Crystal & Symmetry & Theory & Remark & ΔE_mix vs. I4/mcm KAu₄Sn₂ and I4/mcm KAu₄Ge₂ [meV/atom] \\
\hline
KAu₄SnGe & Ima2 & PET-OMAD-S (machine-learned potential) & doubtful: the cell and its end members may not have kept one structure & 4.180 \\